DFT results

r²SCAN+rVV10 gives an MFM capacitor at V = 0 (film: Pca21 Hf₀.₅Zr₀.₅O₂ (001), both electrodes: TiN (111) with Ti termination) (8 cation planes thick, ordered alloy, rock-salt TiN strained to fit the film, abrupt single-domain model, polarization counted from cubic fluorite, polarized from bottom to top, with one added O atom between cation planes 2 and 3 from the bottom, one per 79 Å², neutral cell, planes counted from the interface that the polarization points away from) (remark: not checked against measurements; the film became distorted at an interface) a cation ⟨q_Bader⟩ in cation layer 1 of 2.28 e, a cation ⟨q_Bader⟩ in cation layer 2 of 2.66 e, a cation ⟨q_Bader⟩ in cation layer 3 of 2.68 e, a cation ⟨q_Bader⟩ in cation layer 4 of 2.67 e, a cation ⟨q_Bader⟩ in cation layer 5 of 2.67 e and a cation ⟨q_Bader⟩ in cation layer 6 of 2.64 e.